First-principles data

compound  space group  system  functional  remark  result
bare Ta(110)  -  ordered monolayer of the carboxylic acid C7HF5O2 (R-COOH → RCOO* + ½ H2, R = pentafluorophenyl), 4.35 molecules per nm², 2 per cell  rev-vdW-DF2  this kind of calculation missed its lab check; such changes were mostly too negative; a carboxylate has bent over, and binds through its carbon too  change in work function on coating 0.43 eV
2H-WSe2  P63/mmc  C on W's site, in the growth that favours it most, with chemical potentials relative to the elements of 0 eV for C and -1.83 eV for W  r2SCAN+rVV10 with HSE06 band edges  the defect may not keep this charge in a larger cell; not checked against measurements  formation energy with Fermi level at valence band top (charge +2) 5.40 eV
a single Pt adatom on Rh(110)  -  -  DFT (PBEsol)  -  distance to the nearest Rh atom (at its lowest site) 2.57 Å; height above the clean surface's outermost atom (at its lowest site) 1.28 Å; Bader charge (at its lowest site) -0.31 e; magnitude of its Hirshfeld spin moment (at its lowest site) 0.00 μB
wurtzite GaN  P63mc  Ge_Ga–Vac_N complex, charge +1, spin 1/2, about C3v symmetry, nucleus: Ga with 3 N at 1.94 Å, 3.19 Å from the atom with the most spin, mean of 3 alike  r2SCAN on HSE06 geometries  -  quadrupole coupling eQVzz/h of ⁶⁹Ga 43.4 MHz; net spin on the atom (in its Voronoi cell) 0.086 electrons